1. amorphous Ga2O3, one H2 molecule, at one cell's bottleneck, in a ring of 4 Ga and 4 O atoms, centred 1.98 Å from the nearest atom of the undisturbed glass, closest contact H to O 1.89 Å: transition-state theory on r²SCAN+rVV10 (remark: not checked against measurements; a learned potential made the glass; for the intact gas, which may also react with the glass; uncertain by an order of magnitude or more; a real film may be far more permeable) log10 permeability coefficient (mol m⁻¹ s⁻¹ Pa⁻¹) for that cell at 25 °C, dilute gas -41.1, log10 permeability coefficient (mol m⁻¹ s⁻¹ Pa⁻¹) for that cell at 200 °C, dilute gas -31.0, log10 permeability coefficient (mol m⁻¹ s⁻¹ Pa⁻¹) for that cell at 400 °C, dilute gas -25.9